Calculated properties

GGA-PBEsol gives tetragonal MoSiC2 in P-4m2 (at 5 GPa) a density of states within about 0.2 eV of the Fermi level of 0.669 states/eV per atom and a mean Fermi velocity of 3.942 10⁵ m/s.
PET-OMat-S (machine-learned potential) predicts that trigonal RuAg4Cu5 in P3m1 has a bulk modulus of 126 GPa.